Calculations on Al₂O₃ (space group R3m, no. 160) (biaxially strained by +0.75% in the (0001) plane) with HSE06@PBE yield a theoretical band gap of 5.91 eV. In experiments on unstrained Al2O3 (α (sapphire), R-3c), the band gap is 8.8 eV.